{"formula": "amorphous Ga-Zn oxide (Ga:Zn = 1:1)", "case": "Zn atom (bonded to 4 O; 2.92 Å from the defect) at interstitial H (charge -1; as H on metal; nearest metals Ga at 1.5 Å, Zn at 2.1 Å, Ga at 2.7 Å, Zn at 2.9 Å and Ga at 3.1 Å)", "xc": "DFT (r2SCAN)", "remark": "such values missed their lab check; a learned potential made the glass; usually not the lowest form at this charge", "⁶⁷Zn NMR quadrupolar coupling parameter C_Q [MHz]": 20.5, "EFG tensor asymmetry": 0.20}